Relaxed structures from a DFT study of the gas-phase ligand exchange NbI5 + Al(C2H5)3 → Nb(C2H5)I4 + Al(C2H5)2I

They can include metastable forms and fragments. Learned potentials proposed many of the starting structures.

The products' complex (1 Al, 6 C, 15 H, 5 I and 1 Nb atoms, singlet), relaxed in ωB97X-D3(BJ):
28
pbc="F F F"
Nb 0.604 -1.869 1.704
I -0.861 -3.608 2.962
I 1.118 -0.295 3.759
I 2.916 -3.074 1.809
I -1.555 0.099 1.471
I 1.902 -0.107 -0.124
Al -0.161 1.55 -0.212
C 0.393 3.225 0.618
H 1.098 3.704 -0.088
H -0.493 3.889 0.63
C 1.015 3.152 2.017
H 0.309 2.728 2.748
H 1.908 2.506 2.029
H 1.323 4.143 2.392
C -0.518 -2.359 -0.097
H -1.545 -2.658 0.149
H -0.58 -1.548 -0.827
C 0.284 -3.54 -0.662
H 0.426 -4.356 0.063
H -0.272 -3.966 -1.515
H 1.273 -3.233 -1.032
C -0.952 1.54 -1.997
H -0.25 2.11 -2.636
H -1.852 2.181 -1.929
C -1.312 0.214 -2.674
H -1.742 0.358 -3.679
H -2.051 -0.353 -2.084
H -0.425 -0.432 -2.794

An intermediate (1 Al, 6 C, 15 H, 5 I and 1 Nb atoms, singlet), relaxed in ωB97X-D3(BJ):
28
pbc="F F F"
Nb -0.779 -2.012 1.722
I -2.468 0.157 0.991
I -2.704 -2.435 3.456
I 0.511 -4.14 2.594
I -1.836 -3.324 -0.311
I 0.644 -0.369 3.197
Al -0.171 0.497 -0.177
C 0.703 2.066 0.625
H 1.105 2.615 -0.249
H 1.584 1.802 1.231
C -0.215 2.998 1.426
H -1.095 3.311 0.838
H -0.602 2.501 2.331
H 0.3 3.918 1.752
C -0.521 0.626 -2.102
H 0.457 0.724 -2.614
H -0.996 1.619 -2.222
C -1.372 -0.439 -2.8
H -0.884 -1.428 -2.786
H -2.349 -0.565 -2.306
H -1.568 -0.196 -3.859
C 0.81 -1.385 -0.003
H 0.979 -2.345 0.538
H 0.53 -1.723 -1.01
C 2.208 -0.737 -0.048
H 2.943 -1.471 -0.416
H 2.253 0.12 -0.74
H 2.534 -0.386 0.94

The reactants' complex (1 Al, 6 C, 15 H, 5 I and 1 Nb atoms, singlet), relaxed in ωB97X-D3(BJ):
28
pbc="F F F"
Nb -0.512 1.614 -2.623
I -1.544 3.479 -4.05
I -1.539 2.03 -0.093
I 1.461 3.182 -1.835
I 0.973 0.284 -4.276
I -2.612 0.053 -2.975
Al -0.162 -0.168 1.041
C 0.556 -0.443 -0.799
H -0.357 -0.574 -1.414
H 1.05 0.524 -1.025
C 1.528 -1.589 -1.072
H 1.859 -1.645 -2.124
H 1.066 -2.559 -0.825
H 2.433 -1.491 -0.451
C 1.023 0.673 2.36
H 1.582 -0.141 2.864
H 0.412 1.129 3.161
C 2.008 1.707 1.798
H 1.477 2.561 1.346
H 2.688 2.118 2.564
H 2.642 1.276 1.003
C -1.617 -1.345 1.634
H -1.15 -2.224 2.121
H -2.18 -0.845 2.444
C -2.579 -1.812 0.534
H -3.353 -2.506 0.903
H -3.104 -0.958 0.073
H -2.046 -2.329 -0.282
